First-principles data

Within r2SCAN+rVV10, the (101) face of NaAsN2 [I-42d] is found to have a surface energy of 1.9 J/m².